First-principles data

formula	space group	system	method	result
monoclinic C18H14Te	C2/c, monoclinic	-	r2SCAN+rVV10 shifted to the HSE06 gap	static refractive index n(0) 1.93; high-frequency relative permittivity 3.71; refractive index at a wavelength of 589 nm 2.01; long-wavelength Δn 0.191; birefringence at 589 nm 0.241; Abbe number 14
cubic Mn3AuN	Pm-3m, cubic	-	r²SCAN	real permittivity ε′ at 633 nm 9.1; optical dielectric constant (imaginary part, 633 nm) 20
monoclinic Sr2AuSn3	Cm, monoclinic	Sn-119 Mossbauer data	r²SCAN	average isomer shift relative to CaSnO3 or SnO2 2.18 mm/s
orthorhombic LaIn4	Imma, orthorhombic	-	r²SCAN	C_abs/V of a small sphere in water (400–700 nm) 13 μm²/μm³; C_abs/V of a small sphere in water (700–1350 nm) 2.7 μm²/μm³
rhombohedral Ti2V3Mn	R-3m, rhombohedral	-	r²SCAN	theoretical bandgap 0.00 eV
orthorhombic ZrCuZn	Immm, orthorhombic	-	r²SCAN	V_zz(Zr) 4.56 ×10²¹ V/m²; EFG asymmetry parameter η at the Zr site 0.02; magnitude of the Zr quadrupole coupling constant 19.4 MHz; position of the highest-frequency peak in the zirconium NQR spectrum 5.83 MHz; V_zz(Cu) 4.59 ×10²¹ V/m²; EFG asymmetry parameter η at the Cu site 0.15
monoclinic Cs3UCl6	P2_1/c, monoclinic	-	r2SCAN+U	stiffness matrix element C11 16.8 GPa; stiffness matrix element C12 13.7 GPa; stiffness matrix element C13 9.6 GPa; stiffness matrix element C22 24.9 GPa; stiffness matrix element C23 8.8 GPa; stiffness matrix element C33 20.7 GPa
monoclinic KRaSiO3(OH)	P2_1, monoclinic	-	r²SCAN	E_hull 25 meV/atom; E_coh per atom 5.10 eV/atom; density ρ 4.67 g/cc; SOC-corrected formation energy -2.517 eV/atom